DFT results

oxygen vacancy in low-density amorphous InGaZnO₄ (4.75 g/cm³) by DD-PBE0 + transition-state theory with r2SCAN prefactors (remark: a learned potential made the glass; not checked against measurements) => standard deviation over samples of the activation energy of the defect's diffusivity (charge +2, 100 to 400 °C) 0.19 eV